Simulation summary

| crystal | symmetry | case | method | remark | result |
|---|---|---|---|---|---|
| InGa4As2P3 | R3m | - | GFN1-xTB (tight binding) | - | B0 66 GPa |
| LaZn2Al2 | P4/mmm | - | r²SCAN | - | density ρ 5.433 g/cc; mean nearest-neighbor separation 2.681 Å; lattice parameter a 4.197 Å; length of lattice vector c 5.615 Å; avg. NN distance at the La site (16 neighbors) 3.360 Å |
| NiMoF6 | R-3 | - | r²SCAN | - | softest optical mode frequency at q = 0 (negative if unstable) 128.6 cm-1 |
| SrPbCdO2Cl2 | Cm | - | SevenNet-l3i5 (machine-learned potential) | - | ΔEf -1.71 eV/atom |
| Cs2MgPbS4 | I-42m | - | r2SCAN+rVV10 | - | hole eff. mass (directional harmonic avg.) 0.782 m0 |
| Ti6IrBi | Pm-3 | - | HISS | - | longitudinal wave speed cL in a polycrystal 5.372 km s⁻¹; aggregate shear-wave velocity VS 2.745 km s⁻¹; Debye characteristic temperature from elastic data 358.3 K |
| Fe2PbO4 spinel | - | - | SevenNet-0 (machine-learned potential) | not the ground state; without LO-TO splitting | highest Γ-point phonon frequency 530 cm-1 |
| Ba2CaSe3 | P-3m1 | at the lattice parameters of Ba2CaTe3 | r2SCAN0 | - | calculated energy band gap 3.98 eV |